Crystal	Space group	Method	Volume [A^3/atom]
K₃Ba₂PuO₆	C2/m, #12	r2SCAN+U	19.2
Ba₂Ag₃Zn₄In	P4̄m2, #115	r²SCAN	23.8
Ti₂PdZn₃	Fmmm, #69	r²SCAN	14.8
La₄YSb₅	I4/m, #87	r2SCAN+rVV10	33.8
Y5Ge3O	P63/mcm	r²SCAN	21.5
LaPtCl	R3̄m, #166	r2SCAN+rVV10	26.6
C7H6FNS	P-1	r2SCAN+rVV10	10.2
Ca₂NbMoO₆	P2₁/c, #14	r2SCAN+U	12.2
Sr₂Pt₃Ge	R3̄m, #166	r²SCAN	20.0
Sc2CoGaC	P4/mmm	r²SCAN	15.2
Ga₂₇As₂₆N	F4̄3m, #216	r²SCAN	22.2
LiCuF₅	C2/c, #15	r²SCAN	12.2
Y₃Ni₂Cu₄	C2/m, #12	r²SCAN	17.8
Sc₃Pt₂Zn	P3̄m1, #164	r²SCAN	17.9
NbFe₉Al₂	P4/mmm, #123	r²SCAN	12.4
SrMg₈Al₄	I4/mmm, #139	r²SCAN	21.9
FePd₁₅Bi₄	P4/mmm, #123	r²SCAN	16.7
Mg₂ZnCl₆	P3̄1m, #162	r2SCAN+rVV10	21.7
La₇Ir₃	P6₃mc, #186	r²SCAN	29.6
AgHg(SO4)2	C2/m	r²SCAN	13.4
CdInBr₃	Pnma, #62	r2SCAN+rVV10	29.4
Tl₂PaNpSe₄	P2/m, #10	r2SCAN+rVV10	29.4
KTiI₃	P1, #1	r2SCAN+U+rVV10	38.4
La₂ScAgO	P4/mmm, #123	r²SCAN	23.2